First-principles data

Q: What does r2SCAN-D4//ωB97X-D3(BJ) give for the gas-phase dissociation ZrCl2(OiPr) → ZrCl(OiPr) + Cl (remark: not checked against measurements; a ground state's spin is unsure)?
A: The bond dissociation energy (BDE) at 0 K is 5.40 eV.

Q: What does r2SCAN-D4//ωB97X-D3(BJ) give for cleavage of the Ni(CO)₂–PH₃ bond in gas-phase Ni(CO)₂(PH₃) (remark: not checked against measurements)?
A: The bond dissociation energy (BDE) at 0 K is 1.33 eV.